DFT results

Zr(CH₃O)(CH₃)* → Zr(CH₃)* + CH₃O* on D0₂₃ ZrAl₃(110) (Al-terminated); rev-vdW-DF2; zirconium-oxygen distance in the activated complex (bond being broken) 3.12 Å; magnitude of the imaginary vibrational wavenumber at the saddle point, slab kept rigid 140 1/cm; net charge on the adsorbate at the saddle point (Bader partitioning) -0.77 e; change in forward activation energy on including zero-point energy -0.03 eV